{"compound": "rutile titanium dioxide", "system": "neutral F_i defect, 24-atom cell", "method": "DFT (PBEsol)", "maximum host-atom displacement Δr_max [Å]": 1.690}